Q: What does r2SCAN+rVV10 give for the fcc Au(111)/chalcopyrite AgGaTe$_2$(101) interface?
A: The minimum atom–atom distance between film and substrate is 2.74 angstrom and the interface dipole barrier is 0.678 eV.

Task: estimate the r2SCAN+rVV10 result for the tetragonal TaMoN(001)/monoclinic ScNbO$_4$(010) interface, fit 2.
Answer: minimum atom–atom distance between film and substrate 2.08 angstrom and interface dipole barrier -0.651 eV